Calculated properties

Ba2Ni7F18 (P-1) (at 300 K) was studied in r2SCAN+U, where its frequency below which heat is carried in 100 nm grains (50%) equals 56 cm-1 and its frequency below which heat is carried in 100 nm grains (90%) equals 202 cm-1.
CuSbTe2 (Pnma, #62) (at 300 kelvin) was studied in r2SCAN+rVV10, where its frequency below which heat is carried in 100 nm grains (50%) equals 35 cm-1 and its frequency below which heat is carried in 100 nm grains (90%) equals 75 cm-1.
Within r2SCAN+U, Co2(OH)3Cl (C2/m) (at 300 K) is found to have a frequency below which heat is carried in 100 nm grains (50%) of 70 cm-1 and a frequency below which heat is carried in 100 nm grains (90%) of 193 cm-1.
Sn2P2S6 (Pc) (at 300 K) was studied in r2SCAN+rVV10, where its frequency below which heat is carried in 100 nm grains (50%) equals 27 cm-1 and its frequency below which heat is carried in 100 nm grains (90%) equals 94 cm-1.
Within r2SCAN+rVV10, MnRuSe2 (P-4m2, #115) (at 600 kelvin) is found to have a frequency below which heat is carried in 100 nm grains (50%) of 52 cm-1 and a frequency below which heat is carried in 100 nm grains (90%) of 110 cm-1.
Within r²SCAN, γ-CuMoO4 (at 300 kelvin) is found to have a frequency below which heat is carried in 100 nm grains (50%) of 57 cm-1 and a frequency below which heat is carried in 100 nm grains (90%) of 265 cm-1.
Within r²SCAN, Y3ONTe2 (Pnma, #62) (at 300 kelvin) is found to have a frequency below which heat is carried in 100 nm grains (50%) of 61 cm-1 and a frequency below which heat is carried in 100 nm grains (90%) of 180 cm-1.
Within r2SCAN+rVV10, K2YbMgBi2 (P-4m2) (at 300 K) is found to have a frequency below which heat is carried in 100 nm grains (50%) of 31 cm-1 and a frequency below which heat is carried in 100 nm grains (90%) of 83 cm-1.
Within r²SCAN, Zn5In2S8 (I-4m2) (at 600 K) is found to have a frequency below which heat is carried in 100 nm grains (50%) of 49 cm-1 and a frequency below which heat is carried in 100 nm grains (90%) of 84 cm-1.
Within r²SCAN, half-Heusler VRuSb (at 600 kelvin) is found to have a frequency below which heat is carried in 100 nm grains (50%) of 86 cm-1 and a frequency below which heat is carried in 100 nm grains (90%) of 210 cm-1.
matlockite-type BaIF (at 600 kelvin) was studied in r2SCAN+rVV10, where its frequency below which heat is carried in 100 nm grains (50%) equals 53 cm-1 and its frequency below which heat is carried in 100 nm grains (90%) equals 94 cm-1.
PtS2 (P63mc) (at 300 K) was studied in r2SCAN+rVV10, where its frequency below which heat is carried in 100 nm grains (50%) equals 95 cm-1 and its frequency below which heat is carried in 100 nm grains (90%) equals 150 cm-1.